According to r²SCAN, Au5Ag (Cmmm) (+1% uniaxial strain along [010]) has a lattice parameter a of 4.064 Å, a length of lattice vector b of 12.66 Å, a c of 4.080 Å, a density of 17.28 g/cc, an average nearest-neighbor distance ⟨d_NN⟩ of 2.879 Å and a shortest bond length from Ag to its first coordination sphere of 2.879 Å.
According to r²SCAN, orthorhombic diindium trisulfide (No. 44) has a lattice parameter a of 3.967 Å, a length of lattice vector b of 12.06 Å, a c of 5.582 Å, a density of 4.051 g/cc, an average nearest-neighbor distance ⟨d_NN⟩ of 2.442 Å and a shortest bond length from S to its first coordination sphere of 2.395 Å. As measured, In2S3 (β, I41/amd) has a density of 4.613 g/cm³ (single crystal).
According to r²SCAN, MgTiF6 (Fm-3m) has a lattice parameter a of 7.688 Å, a density of 2.722 g/cc and an average nearest-neighbor distance ⟨d_NN⟩ of 1.881 Å.
According to r2SCAN+rVV10, trigonal Ti3S2Te4 (No. 156) has a lattice parameter a of 3.643 Å, a c of 19.43 Å, a density of 5.340 g/cc, an average nearest-neighbor distance ⟨d_NN⟩ of 2.611 Å, a shortest bond length from Ti to its first coordination sphere of 2.417 Å and a first-shell Ti bond distance (max.) of 2.745 Å.
According to GGA-PBEsol, hexagonal SrPt2Hg3 (No. 191) has a lattice parameter a of 5.915 Å, a c of 4.357 Å, a density of 13.58 g/cc, an average nearest-neighbor distance ⟨d_NN⟩ of 2.876 Å, a shortest bond length from Hg to its first coordination sphere of 2.768 Å and a first-shell Hg bond distance (max.) of 2.958 Å.
According to r²SCAN, Ni3InAl2 (P4/mmm) has a lattice parameter a of 2.926 Å, a c of 9.014 Å, a density of 7.421 g/cc and an average nearest-neighbor distance ⟨d_NN⟩ of 2.507 Å.
According to r²SCAN, rhombohedral InGeSb2 (No. 166) has a lattice parameter a of 4.147 Å, a c of 21.05 Å, a density of 6.848 g/cc and an average nearest-neighbor distance ⟨d_NN⟩ of 2.932 Å.
At the r²SCAN level, cubic PdAl2 (No. 225) shows a lattice parameter a of 5.897 Å, a density of 5.194 g/cc, an average nearest-neighbor distance ⟨d_NN⟩ of 2.554 Å and a mean interatomic distance between palladium and its 8 nearest neighbouring atoms of 2.554 Å.